First-principles data

[r2SCAN+rVV10//rev-vdW-DF2] CoH(PF3)4 on the Co/Si-terminated (100) surface of CoSi at an initial N(CH3)2 coverage of 2.6 nm⁻², periodic surface cell of 1.56 square nanometres (remark: the same calculation in rev-vdW-DF2 missed its lab check on clean surfaces; it may split as it lands; the slab's lower magnetic state isn't used): adsorption energy E_ads (negative = bound) = -0.62 eV, change in adsorption energy relative to the clean surface (positive = weaker binding) = 0.21 eV